Calculated properties

Task: estimate the HSE result for the (1 0 1) surface plane of WMo8 [I4/mmm, no. 139] (8.9 Å thick layer).
Answer: density of states within about 0.2 eV of the Fermi level 0.551 states/eV per atom